HSE06 gives a substitutional In impurity at the Al site (InAl) in ReAl12 (#204) (4.17% In substitution) a density of states within about 0.4 eV of the Fermi level of 0.222 states/eV per atom.